Computed values

Q: What does r2SCAN meta-GGA give for cubic Sr-La-Ag-In compound SrLaAgIn(110) surface (space group F-43m, #216) (8.2 Å thick film) (remark: doubtful)?
A: The density of states within about 0.2 eV of the Fermi level is 0.784 states/eV per atom.